LaPt4Ag in No. 216 by MS-B86bl => formation enthalpy -0.73 eV per atom
LaCuGa2Al in No. 44 by BEEF-vdW => formation enthalpy -0.53 eV per atom